DFT results

grain boundary diffusion of Si in bcc Mo along the Σ5(310)[001] symmetric tilt boundary by RPBE (remark: the same calculation in r2SCAN missed its lab check) -> segregation energy from the Mo lattice interior, most stable bulk site as reference (negative = stable segregation) -0.53 eV